DFT results

## ordered Hf₀.₅Zr₀.₅Mo₂ [F-43m, No. 216]
r²SCAN+D3(BJ)-ATM+SOC results
DOS within ~0.2 eV of EF: 0.503 states/eV per atom

## Pt₃S₅Se, freestanding sheet, +2.25% biaxial strain in its plane
PBEsol results
remark: doubtful
ionisation energy: 6.3 eV

## Cl₆GeZr [P-31m, No. 162]
LDA results
remark: doubtful: it includes the strain energy of another functional's geometry
formation energy: -1.6 eV/atom

## Ni4AgCuSn2 [R-3m], +1.6% biaxial strain in the (0001) plane, other dimensions held
LDA results
DOS within ~0.2 eV of EF: 0.601 states/eV per atom